Simulation summary

We ran r²SCAN+rVV10 on the reaction Ge-Se + HCl → Ge-Cl + H-Se of one molecule with one Ge-Se bond in GeSe in the amorphous state (breaking one 2.55 Å bond, chosen for its low saddle-point energy, between an attacked Ge with 2 Se ligands and a leaving Se linking 2 Ge at an angle of 107°) (remark: not checked against measurements; a learned potential made the glass) and found that its energy of the molecular precursor state relative to the gas-phase molecule plus the empty glass is 0.05 eV.
We ran r²SCAN on r²SCAN+rVV10 geometries on the reaction Si-N + HBr → Si-Br + H-N of one molecule with one Si-N bond in SiOCN glass (H atomic fraction 11%, model stoichiometry Si$_{40}$O$_{40}$N$_{18}$C$_{10}$H$_{14}$) (at a single typical bond 1.78 Å long, where the attacked Si has 1 Si–O, 2 Si–N and 1 Si–C bonds and the leaving N has 3 N–Si bonds, the reacting one at 109° and 126° to the others) (remark: not checked against measurements; the glass is a bond-switching model) and found that its energy of the molecular precursor state relative to the gas-phase molecule plus the empty glass is -0.28 eV.